compound  space group  system  method  remark  electron affinity [eV]
In5GaTeSe5  -  sheet  HSE12  doubtful  3.90
SrScCuTe3  P21/m, #11  (010) slab, 4.2 Å slab  r2SCAN+rVV10  -  3.31
Li4CaSb2  R-3m, #166  (10-11) slab, 7.9 Å slab  PBEsol+D3(BJ)  -  1.86
AlBN2  R3m, #160  (11-20) slab, 7.1 Å slab  sX-LDA  -  2.65
NbVO5  P21/m  (010) surface, 3.7 Å film  r2SCAN  -  4.82
BeCu2I4  I-42m, #121  (101) slab, 10.5 Å slab  PBEsol  -  2.57
Sr2Ca2SbBiO  I4mm, #107  (100) slab, 4.8 Å slab  PBEsol  -  2.46
Ga4N3As  Cm, #8  (010) slab, 5.0 Å slab  r2SCAN  -  4.28
CaBi2O4  C2/m, #12  (001) slab, 18.3 Å slab  r2SCAN  -  3.46
TlGeI3  Pnma  (010) surface, 6.5 Å film  sX-LDA  -  3.99
GaAl4Sb5  I-4m2, #119  (100) slab, 8.7 Å slab  HSE03  -  3.96
double perovskite Ba2YNbO6  -  (110) slab, 11.9 Å slab  PBEsol  -  2.68
BaOsFeO6  P312, #149  (11-20) slab, 10.2 Å slab  vdW-DF-C09  doubtful  4.82
Cd2HgSSe2  P3m1  (11-20) surface, 8.5 Å film  vdW-DF-cx  -  4.61
V2Ti2O7  C2/m  (010) surface, 4.3 Å film  r2SCAN  -  3.84
arsenopyrite-type RhP2  P21/c, #14  (100) slab, 10.6 Å slab  HSE06  -  5.25
Ag2CdI4  I-42m, #121  (101) slab, 17.0 Å slab  TASK  -  2.91
AcZnAsO  P4/nmm, #129  (100) slab, 8.3 Å slab  mTASK  -  1.37
PbB2O3F2  P31m  sheet, 1 layer  r2SCAN+rVV10  doubtful  6.65
Cs2MoOCl5  I4mm, #107  (100) slab, 10.7 Å slab  HSE06  -  4.17
CaZrO3  R3c, #161  (11-20) slab, 5.6 Å slab  r2SCAN  -  1.86
ZnSnAsSb  Cc, #9  (010) slab, 4.3 Å slab  HSE06  -  4.08
Pb2Sn4S3Se3  P-3m1, #164  (10-10) slab, 7.2 Å slab  BEEF-vdW  -  4.51
In2Ga2Se3Te  Pm, #6  2D slab, 3-layer stack  PBEsol+D3(BJ)  doubtful  4.91